Simulation summary

Within DFT-r2SCAN, Rh on Ga's site in beta-Ga2O3 in C2/m (charge 0, on the Ga site with 6 O at 1.94 to 2.07 Å) (remark: such values missed their lab check) is found to have an O 1s EB(defective) − EB(pristine), initial state only, single atom, 3rd highest value of 3 kinds of site at 2.0 Å from the defect centre of -0.01 eV, an initial-state chemical shift of the oxygen 1s binding energy with respect to the defect-free host, averaged over 2 atoms 2.0 Å from the defect centre (2nd of 3 environments at that distance in descending order of value) of 0.17 eV, an initial-state ΔEB(O 1s), defective minus perfect crystal, for a single atom 2.0 Å from the defect centre (highest signed value of 3 site types there) of 0.33 eV, an initial-state O 1s core-level shift (CLS) in binding energy vs. pristine bulk, mean over 2 atoms 2.1 Å from the defect centre of 0.32 eV and an initial-state O 1s core-level binding energy shift relative to the pristine crystal for an atom 3.4 Å from the defect center of 0.08 eV.
LaOsGe3 in #107 (at the r2SCAN equilibrium geometry) was studied in DFT-HSE06, where its Fermi velocity averaged over the Fermi surface equals 6.56 ×10⁵ m/s.
an antiparallel bilayer of HfSe2 on GaSe in AbbA BaC stacking (sites lettered from the bottom, anions in capitals, strained to a common lattice) was studied in HSE06-D3(BJ) on r2SCAN+rVV10 geometries (remark: not checked against measurements), where its electrostatic potential jump from the vacuum below to the vacuum above equals 9.0 mV.
Within DLPNO-CCSD(T)/CBS//B3LYP-D4 plus ωB97M-V/SMD solvation with no outer waters, the aqueous equilibrium [Si(OH)4] + C6H6O3 ⇌ [Si(C6H5O3)(OH)3] + H2O (ligand, in any protonation state: maltolate) (remark: not checked against measurements, and ωB97M-V/SMD's mean absolute error on binding constants is 8.1 log units) is found to have a log K at 25 °C of -2.1.